C in Fd-3m, vacancy of C, net spin 1 μB at charge +1 and 0 μB at charge 0 by DD-r²SCAN + one-dimensional multiphonon theory with HSE06 coupling (remark: the spin is unsure; may be a broken-symmetry spin state; other routes probably dominate; such values missed their lab check badly, and real capture can be far faster) -> direct multiphonon capture cross-section at 300 K (hole capture at charge 0) 6.1e-18 cm²
diamond cubic Si in Fd-3m, interstitial B, net spin 1 μB at charge 0 and 0 μB at charge -1 by DD-r²SCAN + one-dimensional multiphonon theory with HSE06 coupling (remark: one charge is never the lowest (negative U); such values missed their lab check badly, and real capture can be far faster) -> direct multiphonon capture cross-section at 300 K (electron capture at charge 0) 1.5e-14 cm²